Calculated properties

According to r2SCAN+rVV10, the indium nitride(110) surface (F-43m, No. 216) (14.3 Å film) has an ionization potential (IP) of 5.39 eV.
At the r2SCAN+rVV10 level, the titanium monosilicide(010) surface (Cmmm, No. 65) (8.3 Å film) (remark: doubtful: it includes the strain energy of another functional's geometry) shows a γ_surf of 1.42 J m⁻².
According to PBEsol, a neutral vacancy on the Mn sublattice (VMn) in manganese selenate (Cmcm, No. 63) (36-atom cell) (remark: not the ground state) has an average outward displacement of the defect's nearest neighbors of 0.239 Å and a largest displacement magnitude among host-lattice atoms of 0.330 Å.
According to PBE, N at the O position (NO) (site 1 of 2) in SiCO₄ (C222₁, No. 20) (6.25% N) has a total spin moment per cell of 1 μ_B and a maximum site-projected spin moment of 0.553 μ_B.
According to PBEsol, W at the Ta position (WTa) in tantalum nitride (P-6m2, No. 187) (under -2.4% of biaxial strain in the (0001) plane, 1 in 18) has a substitution energy E_sub of 1.61 eV.
According to PET-OMAD-S (machine-learned potential), Ba₂ZrTiO₆ (Fm-3m, No. 225) has an arithmetic mean of the Voigt and Reuss shear moduli of 98.89 GPa, a Young's modulus (Voigt–Reuss–Hill average) of 246.1 GPa, an alloy formation enthalpy from the Pm-3m parent compounds BaZrO₃ and BaTiO₃ of -4.181 meV atom⁻¹, a ν_H of 0.244, a longitudinal sound speed in the polycrystalline material of 6.834 km/s and a polycrystalline transverse sound velocity of 3.976 km/s.
At the MACE-MPA-0 (machine-learned potential) level, the (001) surface of B19 TiPt (Pmma) (14.5 Å film) shows a γ_surf of 1.69 J m⁻².
According to PBE+D3, the AgCuGeSe₃(010) surface (Cm, No. 8) (8.2 Å film) has an electron affinity χ of 4.53 eV.
At the PBE level, the FeB-type YNi(001) surface (8.1 Å film) (remark: doubtful: the k-mesh, or the interpolation on it, may be too coarse) shows a density of states within about 0.2 eV of the Fermi energy of 0.733 states/eV per atom.
According to PBE, SnGeSb₂Te₅ (Cm, No. 8) (remark: without LO-TO splitting) has a highest Γ-point phonon frequency of 139 cm⁻¹.
According to PBE, the HfLiGa(11-20) surface (P-6m2, No. 187) (11.0 Å film) has a γ_surf of 1.37 J m⁻².
According to PBE, the rutile tin dioxide(001) surface (P4₂/mnm, No. 136) (8.1 Å film) has a mean NN distance of 2.030 Å, a film thickness (nucleus to nucleus) of 6.736 Å and a shortest interatomic contact of 1.988 Å.
At the PBE level, Cd₆Se₅Te (R3, No. 146) shows a theoretical largest energy gap near the Fermi level of 0.668 eV and a theoretical HOMO-LUMO energy gap ΔE_HL of 0.668 eV.
According to PBE, S at the Br position (SBr) in LiCrPBr (P3m1, No. 156) (1 in 9) has a total spin moment per cell of 26 μ_B and a maximum site-projected spin moment of 3.386 μ_B.
According to HSE06@PBE, Ga₅AlP₆ (Cm, No. 8) has a theoretical direct gap E_g,dir of 2.590 eV.
At the r2SCAN level, the RuNi₂Si₆(100) surface (I4/mmm, No. 139) (3.9 Å film) (remark: doubtful: it includes the strain energy of another functional's geometry) shows a γ_surf of 1.45 J m⁻².